Compound; Space group; Case; Theory; Density of states within about 0.2 eV of the Fermi level [states/eV per atom]; Spin polarisation near the Fermi level [%]; Largest spin moment on one atom [μB]; Energy relative to the unstrained cell [meV/atom]; Mean in-plane stress, positive in tension [GPa]
tetragonal CoPd4Ni2Cu; P4mm; (001) biaxial strain, ε_∥ = +2%, ε_⊥ = 0; PBEsol; 1.279; -69.62; 2.036; 13.17; 7.726